The reaction Hf(NMe2)4 → C8H23HfN4* + H* (by C-H scission; Hf(NMe2)4 = tetrakis(dimethylamido)hafnium) at a full inhibitor layer of aniline (bound by aniline → C6H6N* + ½ H2; 3.3 per nm²) on bare Ru(10-10) (0.92 nm² cell) was studied in r2SCAN+rVV10 (remark: an unconfirmed saddle; r2SCAN+rVV10's magnetism here may be an artefact; the inhibitors move aside, over an unknown barrier), where its Bader charge of the reacting C atom at the transition state equals 0.63 e and its Bader charge of the reacting H atom at the transition state equals -0.18 e.